Computed values

A neutral vanadium vacancy in Al2V2O7 in C2/c (44-atom cell, from the pure elements) was studied in HSE06 (remark: doubtful: it includes the strain energy of another functional's geometry), where its formation enthalpy equals 7.86 eV.